Computed values

Within LDA, Al2Cu2Pt (P3m1, #156) is found to have an E_f of -0.45 eV per atom.
Within PBEsol, Au4Co3 (I4/mmm) is found to have an E_f of 0.16 eV per atom.